Calculated properties

1. Ba2LaNbO6 (space group Fm-3m): HSEsol calculated bandgap energy 4.4 eV
2. orthorhombic Mn1 Pd2 Zn1 (space group Pmmm, No. 47): PET-OMat-S (machine-learned potential) bulk modulus K 133 GPa
3. monoclinic ordered WVS2.5Te1.5 (space group Cm, No. 8), (100)-plane biaxial strain: +2.4%: r²SCAN+D3(BJ) longest Te bond length in the first coordination shell 2.753 angstrom, lattice strain perpendicular to the (100) planes -1.246 %
4. NaBiH6 (space group R-3): DFT-PBE (remark: doubtful) volume 14 Å³ per atom